First-principles data

Within r2SCAN with HSE06 band edges, a Cu-on-Bi antisite (CuBi) in Bi2 Cu1 O6 Sb1 [P21/c] (under the most favorable growth conditions for the defect) is found to have a formation energy with Fermi level in mid gap of 0.18 eV.
Within r2SCAN+U+rVV10, Mn2IrBr8 [C2/m] is found to have a net magnetic moment of 0.82 μB per atom.
Within DFT (r2SCAN), Al1 Co2 Pr2 [Immm] is found to have a Curie temperature without 4f moments of 314 K.
Within r2SCAN with HSE06 band edges, a W-on-La antisite (WLa) in La1 O8 Rb1 W2 [C2/m] (under the most favorable growth conditions for the defect) is found to have a formation energy with Fermi level in mid gap of 1.43 eV.
Co1 Mo4 V5 [P4/mmm] was studied in r2SCAN with spin–orbit coupling, where its magnetic anisotropy constant equals -0.034 MJ/m³ and its magnetic anisotropy energy equals -0.029 meV per magnetic atom.
Within r2SCAN+rVV10, Ag1 Se1 Te1 [R3m] is found to have a daylight through a 10 nm film of 60 %.
In vacancy in In4As3P [Pmm2] (site 1a at 0 0 0) was studied in hybrid DFT (HSE06), where its transition level above valence band (+3/+1) equals 0.17 eV, its transition level below conduction band (+3/+1) equals 0.46 eV, its transition level above valence band (+1/0) equals 0.64 eV and its transition level below conduction band (+1/0) equals 0.00 eV.
scheelite-type RbOsO4 was studied in DFT (r2SCAN), where its quadrupole coupling size (Os) equals 291 MHz and its highest NQR line (Os) equals 145 MHz.